Simulation summary

formula  symmetry  functional  static k value
BaLaGaO4  P212121  r²SCAN  21